Calculated properties

| formula | space group | case | method | remark | result |
|---|---|---|---|---|---|
| reconstructed, unterminated β-Si3N4(0001) slab | - | one impact of a neutral 25 eV C atom, incident along the normal, on a line that passes 1.78 Å from N 0.8 Å below the top and 0.46 Å from Si 1.9 Å below the top, slab at 0 K, at the moment of the greatest force on the projectile | PBEsol on r2SCAN geometries | not checked against measurements; one trajectory, not a mean | P.E. w.r.t. the resting slab and a non-interacting projectile 15.15 eV |
| CH2CCHC on Ir(111) with 3.9 preadsorbed O atoms per nm² | - | 1.03 nm² cell | optB88-vdW//rev-vdW-DF2 | the same calculation in rev-vdW-DF2 missed its lab check on clean surfaces | adsorption energy difference from the bare surface (positive if weaker) 0.39 eV |
| ZrSiO4 | I41/amd | C on Si's site | r2SCAN | - | nearest-neighbour C–O distance, charge state +2 1.25 Å; off-center distance of the C dopant, charge state +2 0.53 Å; nearest-neighbour C–O distance, charge state +1 1.28 Å; off-center distance of the C dopant, charge state +1 0.61 Å |
| Zn on Hf's site near the interface of amorphous HfO2 on amorphous InGa3Zn2O8 | - | 2.5 Å into the amorphous HfO2 from interface 2, at a site bonded to 6 O | TASK | one site in one model; the glass itself may hold the carrier; includes a wider rearrangement of the stack; involves a charge at which the stack's own anions bond to each other; not converged with the cell's size; the same calculation in HSE06 missed its lab check | trap energy ET − EV for the +2/0 transition, with respect to the a-InGa3Zn2O8 valence band 0.28 eV; trap energy ET − EV for the 0/-2 transition, with respect to the a-InGa3Zn2O8 valence band 0.79 eV |
| amorphous In-Ga-Zn oxide (In:Ga:Zn = 5:1:6) | - | In atom (with a share of the trapped electrons; neighbours O at 2.16, 2.18 and 2.21 Å; nearest metal Zn at 3.06 Å; 2.33 Å from the defect) at an O vacancy holding two H (charge 0; as one H on metal and a hydroxyl; the missing O was bonded to 2 In and 1 Ga; nearest metals Ga at 1.9 Å, In at 2.3 Å, In at 2.5 Å, Zn at 3.2 Å and Zn at 3.8 Å) | LAK ΔSCF on r2SCAN geometries | not checked against measurements; a learned potential made the glass; it may ionize in a larger cell | ΔBE(In 3d) relative to the In mean in the defect-free film -1.03 eV |
| a-InGaZnO4 (6.9 OH/nm²) | - | band of the symmetric Mo-O stretch of O bonded to Mo (one mode per cell) at the reacting site before the step O-MoO2Cl* + H2O → O-MoO2(OH)* + HCl (earlier: MoO2Cl2 binds at O-H and loses Cl as HCl), 1.2 nm² cell | PBEsol | not checked against measurements; one small patch, and a learned potential made the glass; rough, from few k-points | infrared band strength per cell, summed over the two in-plane axes 29 km/mol |
| bare (-111) surface of monoclinic HfO2 | - | surface Hf atom (bonded to 6 O, and to As of the adsorbate; 1.1 Å below the adsorbate-free surface's top heavy atom) beside intact adsorbed AsH3, coverage 0.76 per nm² | r2SCAN on r2SCAN+rVV10 geometries | - | ground-state partial charge on Hf from Bader analysis 2.61 e; final-state Bader charge of Hf, including the core-hole charge 2.71 e |
| reaction Cu(dmap)2* → Cu(CH3N(CH3)CH2CH(CH2)O)(dmap)* + H* on Al-terminated θ-CuAl2(001) precovered with 16.4 H per nm² | - | 1.83 nm² cell, dmap: 1-dimethylamino-2-propoxide | harmonic transition-state theory on r2SCAN+rVV10//rev-vdW-DF2 | the same calculation in rev-vdW-DF2 missed its lab check on clean surfaces' barriers; the barrier may be far too high, as the path may not begin at the reactant's lowest pose; the surface itself rearranges; the layer rearranges into a higher form than its reference, and a lower one may exist; may include a further rebuilding of the surface; may be too fast, as any rise to the separated fragments isn't counted | decadic logarithm of the reactive sticking coefficient at 300 °C in the absence of blocking by the layer -1.4 |
| alpha-cristobalite SiO2 (101) surface carrying 4.9 × 10¹⁴ single silanols/cm² | - | band of the Hf-O stretch of OH bonded to Hf and In (one mode per cell) at the reacting site after the step Hf-O-H* + InMe3 → Hf-O-InMe2* + CH4 (earlier: HfCl4 binds at O-H and loses Cl as HCl, then H2O replaces the grafted group's Cl with OH, releasing HCl (three times)), 1.6 nm² cell | rev-vdW-DF2 | such values missed their lab check in r2SCAN+rVV10; the product may have lower forms | harmonic vibrational frequency 542 cm⁻¹ |
| pristine Co(0001) | - | Si atom (bonded to 3 H and N, and to 2 Co of the surface) of intact adsorbed trisilylamine, coverage 1.19 per nm² | RPBE ΔSCF on r2SCAN+rVV10 geometries | its lab check passed, but had no case like this; at best metastable, as a reacted form is lower | BE(Si 2p3/2) relative to the Fermi edge with single-line experimental calibration 100.44 eV |
| fluorinated wurtzite ZnO(10-10), with 11.9 F per nm² | - | ligand transfer F* + TaCl5 → Cl* + TaFCl4, which hands Cl to a top Zn atom (originally bonded to 4 F and 1 O), 1.34 nm² cell | RPBE//r2SCAN+rVV10 | not checked against measurements; the surface is metastable, as it has a lower form | energy of the deepest minimum found relative to the separated reactants -0.69 eV; reaction energy from the deepest bound state found to the separated products -0.03 eV |
| zero-bias MIM junction of FE Hf0.5Zr0.5O2(001) (Pca2_1) with Mo(110) on both sides | - | 8 cation planes thick, ordered alloy, bcc Mo strained to fit the film, abrupt single-domain model, polarization counted from cubic fluorite, with Zr in place of all the outermost cations at its top interface | r2SCAN+rVV10 | not checked against measurements; such voltages were far off in lab checks, mostly with the wrong sign | built-in potential difference at zero D field (electron SBH, top minus bottom) 0.40 V |
| amorphous Al2O3 on amorphous In3GaZn2O8 | - | Al atom (bonded to 4 O at 1.75 to 1.91 Å and 1 F at 1.87 Å; bonded to the added F; 2.2 Å into the amorphous Al2O3 from the interface) at an O vacancy with added F (charge +1; 1.8 Å into the amorphous Al2O3 from the interface) in a stack | HSE06 ΔSCF | atoms' shifts narrowly missed their lab check; one small model of the interface; includes a wider rearrangement of the stack; the frozen core made Al's shifts 12% off in test molecules | aluminum 2p binding energy minus its average over the interior of the amorphous Al2O3 lacking the defect 0.46 eV |
| glassy TiO2 | - | one triplet O2 molecule, at one cell's bottleneck, centred 1.75 Å from the nearest atom of the undisturbed glass, closest contact O to O 2.00 Å | transition-state theory on r2SCAN+rVV10 | not checked against measurements; a learned potential made the glass; bonds of the glass change; the search can miss sites where the gas takes an electron or reacts; what the saddle joins is unconfirmed; the gas is partly an ion, which semilocal DFT favours; some of the gas's spin passes to the glass; a lower path may be missing; the top is approximate, as no saddle converged; uncertain by an order of magnitude or more; a real film may be far more permeable | log10 permeability coefficient (mol m⁻¹ s⁻¹ Pa⁻¹) for that cell at 25 °C, dilute gas -75.4; log10 permeability coefficient (mol m⁻¹ s⁻¹ Pa⁻¹) for that cell at 200 °C, dilute gas -53.3; log10 permeability coefficient (mol m⁻¹ s⁻¹ Pa⁻¹) for that cell at 400 °C, dilute gas -42.1 |
| rock salt AlN with As on 2.08% of the anion sites | - | stress-free, Al48N47As cell | LDA | the same calculation in r2SCAN+rVV10 missed its lab check | relative energy (wurtzite phase = 0) 257.4 meV per formula unit |
| bare Al(111) | - | ordered monolayer of the sulfonic acid C18H38O3S (R-SO3H → RSO3* + ½ H2, R = octadecyl) | optB88-vdW on rev-vdW-DF2 geometries | not checked against measurements; a thicker slab binds a little more weakly; a small difference, which magnifies errors | incremental reaction energy per added molecule (3.63 → 4.15 nm⁻², negative if exothermic) -3.9 eV; incremental reaction energy per added molecule (4.15 → 4.84 nm⁻², negative if exothermic) -3.6 eV |